Calculated properties

C8H10CdK2N2 [C2/c] | r2SCAN+rVV10 | C46 1.1 GPa